Simulation summary

SnAt$_2$ (#186); rVV10 (remark: without LO-TO splitting); top optical phonon 129 cm⁻¹
Hf2Se3 (C2/c); PBEsol (remark: without LO-TO splitting); top optical phonon 240 cm⁻¹